Simulation summary

At the HSE level, Y3RuSn3Ge2 (P-62m) shows a calculated electronic band gap of 0.00 eV.